DFT results

## CaF$_{2}$ (space group Fm$\bar{3}$m, cubic), neutral F vacancy defect, calculated in a cell of 24 atoms
DFT-PBEsol results
total spin moment per cell: 1 Bohr magnetons
largest local spin magnetic moment μ$_{spin}$: 0.030 Bohr magnetons

## alpha-Ga$_{2}$O$_{3}$ (space group R$\bar{3}$c, rhombohedral)
DFT-PBE results
cell length a: 5.061 angstrom
cell parameter along the c axis: 13.62 angstrom
lab value: a = 4.979, c = 13.429 Å (α (corundum type), 297 K, X-ray diffraction)

## RhCo$_{2}$ (space group P$\bar{3}$m1, trigonal), (10$\bar{1}$0) surface, 11.3 Å slab
DFT-PBEsol results
WF: 4.44 eV

## 2H-WS$_{2}$, two-dimensional (2D) nanosheet, N = 2 layers
DFT (LDA) results
cleavage energy: 0.20 J/m2